Simulation summary

Q: What does PBEsol give for stishovite (SiO₂) (remark: doubtful)?
A: The structural energy difference relative to the P6322 form is 38.18 meV per atom.